Simulation summary

Compound & System & Method & Remark & Segregation energy at the most stable site, relative to a substitutional site in bulk NiSi (negative = favorable segregation) [eV] \\
\hline
Ti-for-Ni substitution at the (110) twin interface in MnP-type NiSi & 1 solute atom per 0.68 nm² & r²SCAN & not checked against measurements & -0.71 \\